First-principles data

crystal & space group & case & method & result \\
\hline
ordered Zr$_{0.25}$Ti$_{0.75}$Si & Cm & +2% uniaxial strain along [100], other dimensions held & DFT-r2SCAN & density of states within about 0.2 eV of the Fermi energy 0.363 states/eV per atom; elastic strain energy 4.203 meV per atom; σ (uniaxial, tension positive) 4.277 GPa \\
YAl$_{2}$N$_{3}$ & Cmc2$_{1}$ & - & DFT-HSE06 & calculated energy band gap 3.4 eV \\